Calculated properties

formula	symmetry	theory	elastic stiffness constant C44 [GPa]	ν (Hill average)	aggregate compressional wave velocity VP [km s⁻¹]	isotropic aggregate VS [km s⁻¹]	θD from the mean sound velocity [K]
ordered Ba2Si0.5Ge0.5	R-3m	PET-OMAD-S (machine-learned potential)	16.04	0.257	2.594	1.483	142.2
ScMo2Al4	I4/mmm	SevenNet-0 (machine-learned potential)	28.05	0.384	5.972	2.589	340.3
MgHfZrAg	P4mm	PET-OMat-S (machine-learned potential)	50.87	0.280	3.954	2.185	261.8
CdTi2C	R3m	PET-OMat-S (machine-learned potential)	34.22	0.278	5.611	3.113	416.6